Compound & Space group & Case & Method & Remark & Highest zone-center phonon frequency [cm-1] \\
\hline
tin diselenide & #166 & 1.5 GPa & r2SCAN+rVV10 & without LO-TO splitting & 255 \\
AgAlSiS$_4$ & #82 & (001) plane strained biaxially by +0.5% & DFT (PBEsol) & without LO-TO splitting & 518 \\
HfPdNi2Ge2 & P4mm & - & PET-OMat-S (machine-learned potential) & without LO-TO splitting & 264 \\
ZnIn$_2$GeN$_4$ & #121 & - & DFT-LDA & without LO-TO splitting & 686 \\
Cu$_3$SeF$_2$ & #71 & - & DFT (PBEsol) & without LO-TO splitting & 317 \\
HgGeS & #156 & (0001) plane strained biaxially by +2.4% & r2SCAN+rVV10 & without LO-TO splitting & 361 \\
Pd$_7$Cd & #225 & ε_[110] = +1.2%, uniaxial & DFT (PBEsol) & without LO-TO splitting & 229 \\
Zn6ZrO8 & Fm-3m & - & r2SCAN meta-GGA & without LO-TO splitting & 645 \\
Zn$_7$S$_3$Te$_4$ & #44 & +4.5% shear, axes [001] and [100] & Stillinger-Weber (force field) & without LO-TO splitting & 458 \\
Al3PAsSb & P3m1 & - & DFT-LDA & without LO-TO splitting & 431 \\
AuNZr3 & #221 & - & MACE-MPA-0 (machine-learned potential) & without LO-TO splitting & 346 \\
monoclinic aluminum niobate & - & - & DFT (PBEsol) & without LO-TO splitting & 921 \\
Ni$_3$Sb & #139 & - & PET-OMat-S (machine-learned potential) & without LO-TO splitting & 239 \\
Cd2SSe & I41/amd & +1.5% biaxial strain in the (001) plane, other dimensions held & CHGNet 0.3.0 (machine-learned potential) & without LO-TO splitting & 142 \\
ZnTeO$_4$ & #13 & 4 GPa & r2SCAN meta-GGA & without LO-TO splitting & 809 \\
As3Cu2PY2Zn2 & #8 & - & r2SCAN meta-GGA & without LO-TO splitting & 287 \\